DFT results

Within WC, cubic perovskite TiBaO$_3$ is found to have an average electron effective mass of 0.58 m_e. Experimentally, TiBaO3 (P4mm) has an electron mass of 6.5 m_e (n-type).
orthorhombic CsO (#71) was studied in optB86b-vdW, where its average electron effective mass equals 0.59 m_e.
tetragonal ZrTiPb$_2$O$_6$ (#123) was studied in GGA-PBEsol, where its average electron effective mass equals 0.26 m_e.
Within GGA-PBEsol, MgAl2S4 (Fd-3m) is found to have an average electron effective mass of 0.39 m_e.
tetragonal ZrHfBa$_2$O$_6$ (#123) (at 6 GPa) was studied in GGA-PBE, where its average electron effective mass equals 0.49 m_e.
rhombohedral Be$_2$RbBO$_3$F$_2$ (#155) was studied in mBJ, where its average electron effective mass equals 0.65 m_e.
tetragonal Ga$_2$YLaO$_6$ (#123) was studied in LDA, where its average electron effective mass equals 0.56 m_e.
Pb2ZrHfO6 (Cm) (on the lattice of Pb2ZrTiO6) was studied in vdW-DF2 (remark: doubtful), where its average electron effective mass equals 0.35 m_e.